DFT results

formula; system; functional; remark; result
a 2-atom Bi cluster on Si(111), with one CH3 on each top Si atom; lowest form found, unreacted with the surface; DFT-PBEsol; the same calculation in r2SCAN+rVV10 missed its lab check; "Eb = [n E_adatom/slab − E_cluster/slab − (n − 1) E_slab]/n 1.52 eV; dissociation energy for loss of one atom as an isolated adatom 3.05 eV; mean adsorption energy per atom relative to free atoms (positive = exothermic) 1.58 eV"
Sn_2 cluster on a 1T-HfS₂ monolayer; lowest form found, unreacted with the surface; DFT-PBEsol; the same calculation in r2SCAN+rVV10 missed its lab check; "Eb = [n E_adatom/slab − E_cluster/slab − (n − 1) E_slab]/n -0.12 eV; dissociation energy for loss of one atom as an isolated adatom -0.23 eV"
Sn_4/β-Si₃N₄(0001) (bare surface); lowest form found, unreacted with the surface; DFT-PBEsol; "the same calculation in r2SCAN+rVV10 missed its lab check; the surface is metastable, as it has a lower form"; "Eb = [n E_adatom/slab − E_cluster/slab − (n − 1) E_slab]/n 0.37 eV; dissociation energy for loss of one atom as an isolated adatom 0.33 eV; splitting energy into 2-atom + 2-atom adsorbed clusters 0.58 eV"
a 5-atom Sn cluster on α-cristobalite SiO2(101) with 2.4 OSiMe3 and 2.4 OH per nm²; lowest form found, unreacted with the surface; DFT-PBEsol; "the same calculation in r2SCAN+rVV10 missed its lab check; an atom lies within the surface; may include a change of the surface itself; includes the cost of raising sunken adatoms to the surface; a cluster changed between flat and heaped in this method; the flat form isn't level"; "Eb = [n E_adatom/slab − E_cluster/slab − (n − 1) E_slab]/n 2.19 eV; dissociation energy for loss of one atom as an isolated adatom 2.96 eV"
a 3-atom Co cluster on bare hexagonal La2O3(0001); lowest form found, unreacted with the surface; DFT-PBEsol; "the same calculation in r2SCAN+rVV10 missed its lab check; a cluster changed between flat and heaped in this method"; "Eb = [n E_adatom/slab − E_cluster/slab − (n − 1) E_slab]/n 1.90 eV; dissociation energy for loss of one atom as an isolated adatom 3.03 eV; formation energy per atom relative to the bulk metal 2.20 eV; mean adsorption energy per atom relative to free atoms (positive = exothermic) 3.62 eV"
5-atom Zn cluster on the bare GaAs(110) surface; lowest form found, unreacted with the surface; r2SCAN+rVV10; "this method missed its lab check; the flat form isn't level"; "Eb = [n E_adatom/slab − E_cluster/slab − (n − 1) E_slab]/n 0.05 eV; formation energy per atom relative to the bulk metal 0.62 eV; mean adsorption energy per atom relative to free atoms (positive = exothermic) 1.07 eV; splitting energy into 3-atom + 2-atom adsorbed clusters 0.19 eV"
a 3-atom Mn cluster on bare β-Mo2N(001); lowest form found, unreacted with the surface; RPBE; "the same calculation in r2SCAN+rVV10 missed its lab check; rests on an intact structure that is metastable against reacting with the surface"; "Eb = [n E_adatom/slab − E_cluster/slab − (n − 1) E_slab]/n 0.24 eV; dissociation energy for loss of one atom as an isolated adatom 0.55 eV; mean adsorption energy per atom relative to free atoms (positive = exothermic) 2.51 eV"
Sb_6 cluster on the clean wurtzite ZnO(10-10) surface; lowest form found, unreacted with the surface; DFT-PBEsol; "the same calculation in r2SCAN+rVV10 missed its lab check; a larger cell may hold a lower, longer shape"; "Eb = [n E_adatom/slab − E_cluster/slab − (n − 1) E_slab]/n 1.17 eV; dissociation energy for loss of one atom as an isolated adatom 1.74 eV; mean adsorption energy per atom relative to free atoms (positive = exothermic) 3.01 eV; splitting energy into 4-atom + 2-atom adsorbed clusters 0.64 eV; splitting energy into 3-atom + 3-atom adsorbed clusters 1.17 eV"
niobium cluster (n = 5) on a bare monoclinic-phase HfO₂(-111) substrate; lowest form found, unreacted with the surface; rev-vdW-DF2; "the same calculation in r2SCAN+rVV10 missed its lab check; rests on an intact structure that is metastable against reacting with the surface"; "Eb = [n E_adatom/slab − E_cluster/slab − (n − 1) E_slab]/n 2.49 eV; dissociation energy for loss of one atom as an isolated adatom 3.12 eV"
Ti_5 cluster on 1L-WS₂; lowest form found, unreacted with the surface; DFT-PBEsol; "the same calculation in r2SCAN+rVV10 missed its lab check; the intact adatom is only metastable; rests on an intact structure that is metastable against reacting with the surface"; "Eb = [n E_adatom/slab − E_cluster/slab − (n − 1) E_slab]/n 1.70 eV; dissociation energy for loss of one atom as an isolated adatom 2.20 eV"
Mo_2 cluster on 1L-MoTe₂; lowest form found, unreacted with the surface; r2SCAN+rVV10; "this method missed its lab check; an atom lies within the surface; the cluster lies on the sheet's other side; rests on an intact structure that is metastable against reacting with the surface"; "Eb = [n E_adatom/slab − E_cluster/slab − (n − 1) E_slab]/n -1.11 eV; dissociation energy for loss of one atom as an isolated adatom -2.21 eV"
cluster of 3 Re atoms on freestanding single-layer MoS₂ with one S vacancy per 16 top-layer S sites; lowest form found, unreacted with the surface; DFT-PBEsol; "the same calculation in r2SCAN+rVV10 missed its lab check; each separated part has a vacancy of its own; rests on an intact structure that is metastable against reacting with the surface; the flat form isn't level"; "Eb = [n E_adatom/slab − E_cluster/slab − (n − 1) E_slab]/n 0.45 eV; dissociation energy for loss of one atom as an isolated adatom 0.69 eV"
Fe cluster with 2 atoms on Ti(0001); lowest form found, unreacted with the surface; r2SCAN+rVV10; "this method missed its lab check; the slab's magnetism may be an artefact; its magnetic state differs between methods"; "Eb = [n E_adatom/slab − E_cluster/slab − (n − 1) E_slab]/n 0.21 eV; dissociation energy for loss of one atom as an isolated adatom 0.42 eV; formation energy per atom relative to the bulk metal 0.76 eV; mean adsorption energy per atom relative to free atoms (positive = exothermic) 4.12 eV"
5-atom Bi cluster on the bare TaC(100) surface; lowest form found, unreacted with the surface; DFT-PBEsol; the same calculation in r2SCAN+rVV10 missed its lab check; "Eb = [n E_adatom/slab − E_cluster/slab − (n − 1) E_slab]/n -0.14 eV; dissociation energy for loss of one atom as an isolated adatom 0.18 eV; mean adsorption energy per atom relative to free atoms (positive = exothermic) 3.09 eV; splitting energy into 3-atom + 2-atom adsorbed clusters 0.33 eV"
a 2-atom In cluster on bare rutile TiO2(110); lowest form found, unreacted with the surface; DFT-PBEsol; "the same calculation in r2SCAN+rVV10 missed its lab check; the program warned about an electronic state; depends on the slab's thickness"; "Eb = [n E_adatom/slab − E_cluster/slab − (n − 1) E_slab]/n -0.19 eV; dissociation energy for loss of one atom as an isolated adatom -0.39 eV; mean adsorption energy per atom relative to free atoms (positive = exothermic) 2.49 eV"
cobalt cluster (n = 6) on a bare monoclinic-phase ZrO₂(-111) substrate; lowest form found, unreacted with the surface; rev-vdW-DF2; "the same calculation in r2SCAN+rVV10 missed its lab check; rests on an intact structure that is metastable against reacting with the surface"; "Eb = [n E_adatom/slab − E_cluster/slab − (n − 1) E_slab]/n 1.66 eV; dissociation energy for loss of one atom as an isolated adatom 1.88 eV"
4-atom Mn cluster on bare W-terminated WC(0001); lowest form found, unreacted with the surface; r2SCAN+rVV10; this method missed its lab check; "Eb = [n E_adatom/slab − E_cluster/slab − (n − 1) E_slab]/n 0.28 eV; dissociation energy for loss of one atom as an isolated adatom 0.28 eV; mean adsorption energy per atom relative to free atoms (positive = exothermic) 3.34 eV; splitting energy into 2-atom + 2-atom adsorbed clusters 0.80 eV"
a 4-atom Sb cluster on bare InP(110); lowest form found, unreacted with the surface; DFT-PBEsol; the same calculation in r2SCAN+rVV10 missed its lab check; "Eb = [n E_adatom/slab − E_cluster/slab − (n − 1) E_slab]/n 0.83 eV; dissociation energy for loss of one atom as an isolated adatom 1.61 eV; mean adsorption energy per atom relative to free atoms (positive = exothermic) 3.08 eV; splitting energy into 2-atom + 2-atom adsorbed clusters 1.65 eV"
a 5-atom Ag cluster on W(110), with half a layer of O in threefold hollows (2×1); lowest form found, unreacted with the surface; r2SCAN+rVV10; "this method missed its lab check; a larger cell may hold a lower, longer shape"; "Eb = [n E_adatom/slab − E_cluster/slab − (n − 1) E_slab]/n 0.00 eV; dissociation energy for loss of one atom as an isolated adatom -0.07 eV; formation energy per atom relative to the bulk metal 0.66 eV; mean adsorption energy per atom relative to free atoms (positive = exothermic) 2.51 eV; splitting energy into 3-atom + 2-atom adsorbed clusters -0.73 eV"
6-atom Pd cluster on the bare RuO₂(110) surface; lowest form found, unreacted with the surface; RPBE; "the same calculation in r2SCAN+rVV10 missed its lab check; the slab's magnetism may be an artefact"; "Eb = [n E_adatom/slab − E_cluster/slab − (n − 1) E_slab]/n 0.63 eV; dissociation energy for loss of one atom as an isolated adatom 0.45 eV; mean adsorption energy per atom relative to free atoms (positive = exothermic) 2.25 eV; splitting energy into 4-atom + 2-atom adsorbed clusters 1.29 eV; splitting energy into 3-atom + 3-atom adsorbed clusters 1.74 eV"
a 4-atom In cluster on monolayer 1T-PtSe2; lowest form found, unreacted with the surface; DFT-PBEsol; the same calculation in r2SCAN+rVV10 missed its lab check; "Eb = [n E_adatom/slab − E_cluster/slab − (n − 1) E_slab]/n 0.16 eV; dissociation energy for loss of one atom as an isolated adatom 0.32 eV; mean adsorption energy per atom relative to free atoms (positive = exothermic) 2.05 eV; splitting energy into 2-atom + 2-atom adsorbed clusters 0.58 eV"
Re cluster with 5 atoms on Ta(110); lowest form found, unreacted with the surface; DFT-PBEsol; the same calculation in r2SCAN+rVV10 missed its lab check; "Eb = [n E_adatom/slab − E_cluster/slab − (n − 1) E_slab]/n 0.30 eV; dissociation energy for loss of one atom as an isolated adatom 0.53 eV; formation energy per atom relative to the bulk metal 0.87 eV; mean adsorption energy per atom relative to free atoms (positive = exothermic) 7.92 eV; splitting energy into 3-atom + 2-atom adsorbed clusters 1.10 eV"
5-atom Pt cluster on the bare NiAl(110) surface; lowest form found, unreacted with the surface; r2SCAN+rVV10; "this method missed its lab check; a larger cell may hold a lower, longer shape; rests on an intact structure that is metastable against reacting with the surface"; "Eb = [n E_adatom/slab − E_cluster/slab − (n − 1) E_slab]/n 0.22 eV; dissociation energy for loss of one atom as an isolated adatom 0.38 eV; formation energy per atom relative to the bulk metal 0.20 eV; mean adsorption energy per atom relative to free atoms (positive = exothermic) 5.91 eV; splitting energy into 3-atom + 2-atom adsorbed clusters 0.43 eV"
cluster of 5 Zn atoms on graphene; lowest form found, unreacted with the surface; rev-vdW-DF2; "the same calculation in r2SCAN+rVV10 missed its lab check; a larger cell may hold a lower, longer shape"; "Eb = [n E_adatom/slab − E_cluster/slab − (n − 1) E_slab]/n 0.14 eV; dissociation energy for loss of one atom as an isolated adatom 0.14 eV; formation energy per atom relative to the bulk metal 0.84 eV; mean adsorption energy per atom relative to free atoms (positive = exothermic) 0.27 eV; splitting energy into 3-atom + 2-atom adsorbed clusters 0.48 eV"
a 6-atom Co cluster on bare IrO2(110); lowest form found, unreacted with the surface; r2SCAN+rVV10; "this method missed its lab check; may include a change of the surface itself; the thin slab distorts"; "Eb = [n E_adatom/slab − E_cluster/slab − (n − 1) E_slab]/n 0.41 eV; dissociation energy for loss of one atom as an isolated adatom 0.27 eV; mean adsorption energy per atom relative to free atoms (positive = exothermic) 4.44 eV; splitting energy into 4-atom + 2-atom adsorbed clusters -0.01 eV"
a 3-atom Zn cluster on bare tetragonal W2N(001), of the β-Mo2N type; lowest form found, unreacted with the surface; DFT-PBEsol; "the same calculation in r2SCAN+rVV10 missed its lab check; the surface is metastable, as it has a lower form"; "Eb = [n E_adatom/slab − E_cluster/slab − (n − 1) E_slab]/n -0.08 eV; dissociation energy for loss of one atom as an isolated adatom 0.34 eV; formation energy per atom relative to the bulk metal -0.35 eV; mean adsorption energy per atom relative to free atoms (positive = exothermic) 1.93 eV"
2-atom Ti cluster on the bare RuAl(110) surface; lowest form found, unreacted with the surface; r2SCAN+rVV10; "this method missed its lab check; the program warned about an electronic state; the slab's magnetism may be an artefact"; "Eb = [n E_adatom/slab − E_cluster/slab − (n − 1) E_slab]/n -0.09 eV; dissociation energy for loss of one atom as an isolated adatom -0.18 eV; formation energy per atom relative to the bulk metal -0.64 eV; mean adsorption energy per atom relative to free atoms (positive = exothermic) 5.51 eV"
Sb cluster of 5 atoms on the hydroxylated α-Al₂O₃(0001) surface, with 15.3 bridging OH per nm²; lowest form found, unreacted with the surface; rev-vdW-DF2; the same calculation in r2SCAN+rVV10 missed its lab check; "Eb = [n E_adatom/slab − E_cluster/slab − (n − 1) E_slab]/n 1.80 eV; dissociation energy for loss of one atom as an isolated adatom 1.16 eV; mean adsorption energy per atom relative to free atoms (positive = exothermic) 2.41 eV; splitting energy into 3-atom + 2-atom adsorbed clusters 1.61 eV"
Pd cluster with 2 atoms on Ir(111); lowest form found, unreacted with the surface; r2SCAN+rVV10; this method missed its lab check; "Eb = [n E_adatom/slab − E_cluster/slab − (n − 1) E_slab]/n 0.09 eV; dissociation energy for loss of one atom as an isolated adatom 0.18 eV; mean adsorption energy per atom relative to free atoms (positive = exothermic) 4.10 eV"
Nb cluster with 6 atoms on Al(111); lowest form found, unreacted with the surface; DFT-PBEsol; "the same calculation in r2SCAN+rVV10 missed its lab check; a larger cell may hold a lower, longer shape; rests on an intact structure that is metastable against reacting with the surface"; "Eb = [n E_adatom/slab − E_cluster/slab − (n − 1) E_slab]/n 1.71 eV; dissociation energy for loss of one atom as an isolated adatom 1.99 eV; formation energy per atom relative to the bulk metal 1.48 eV; splitting energy into 4-atom + 2-atom adsorbed clusters 1.50 eV; splitting energy into 3-atom + 3-atom adsorbed clusters 1.04 eV"
Nb_2 cluster on 1L-WSe₂; lowest form found, unreacted with the surface; r2SCAN+rVV10; "this method missed its lab check; the intact adatom is only metastable"; "Eb = [n E_adatom/slab − E_cluster/slab − (n − 1) E_slab]/n 0.99 eV; dissociation energy for loss of one atom as an isolated adatom 1.98 eV"
Mn cluster with 4 atoms on Pt(111); lowest form found, unreacted with the surface; r2SCAN+rVV10; "this method missed its lab check; the program warned about an electronic state"; "Eb = [n E_adatom/slab − E_cluster/slab − (n − 1) E_slab]/n -0.10 eV; dissociation energy for loss of one atom as an isolated adatom -0.21 eV; mean adsorption energy per atom relative to free atoms (positive = exothermic) 4.17 eV; splitting energy into 2-atom + 2-atom adsorbed clusters -0.05 eV"